First-principles data

Q: What does SG4 give for substitutional Zn on the In site in intermetallic Pd4In3Al (space group R3, rhombohedral) (1 in 12) (remark: doubtful: it includes the strain energy of another functional's geometry)?
A: The substitution energy is 0.4 eV.